Crystal & Method & Remark & Result \\
\hline
orthorhombic CaSnO$_{3}$(100)/orthorhombic HfGeTe$_{4}$(010) junction & r2SCAN+rVV10 & - & separation work 0.44 J m⁻²; minimum distance across the interface d$_{min}$ 2.44 Å; interfacial dipole -0.08 eV \\
body-centered cubic Nb(111)/trigonal Ta$_{2}$C(0001) junction & r2SCAN+rVV10 & - & separation work 4.22 J m⁻²; minimum distance across the interface d$_{min}$ 2.65 Å; V$_{CPD}$ -1.14 eV \\
B1 NdTe(100)/hexagonal MoSe$_{2}$(0001) junction & r2SCAN+rVV10 & this method failed a lab check: work of separation & separation work 0.49 J m⁻² \\
monoclinic TiS$_{3}$(001)/cubic SrCl$_{2}$(110) junction & r2SCAN+rVV10 & - & separation work 0.32 J m⁻²; minimum distance across the interface d$_{min}$ 3.21 Å; interfacial dipole -0.08 eV \\
Au(111)/NiSi$_{2}$(110) stack & r2SCAN+rVV10 & - & ideal work of separation (W$_{sep}$) 2.33 J m⁻²; W$_{adh}$ (upper limit 2 × metal surface energy) 2.33 J m⁻²; wetting angle 25 deg; interlayer distance at the interface 2.11 Å \\
hexagonal La(0001)/cubic TiIr$_{3}$(100) junction & r2SCAN+rVV10 & - & separation work 4.41 J m⁻²; minimum distance across the interface d$_{min}$ 2.65 Å; V$_{CPD}$ -1.78 eV \\
β-Mn-type Mo$_{3}$Al$_{2}$C(100)/hexagonal Hf(10$\bar{1}$0) junction & r2SCAN+rVV10 & - & separation work 5.08 J m⁻²; minimum distance across the interface d$_{min}$ 2.18 Å; V$_{CPD}$ 0.36 eV \\
NiAl(110) on AlF3(11−20) (rhombohedral trifluoride structure) & r2SCAN+rVV10 & this method failed a lab check: a work of adhesion's change between two substrates & ideal work of separation (W$_{sep}$) 0.43 J m⁻²; W$_{adh}$ (upper limit 2 × metal surface energy) 0.43 J m⁻²; wetting angle 141 deg \\